With DFT-LDA, we obtain for CoPt6Si [No. 123] a net moment of 0.0 μB per atom.